Simulation summary

Calculations on the (100) CrNb2TaN2 surface (P4/nmm) (9.2 Å thick) with r²SCAN yield a computed bandgap of 0.00 eV.
With HISS, we obtain for the (100) surface of Na5HCl4 (I4/mmm) (7.8 Å film) a computed bandgap of 4.83 eV.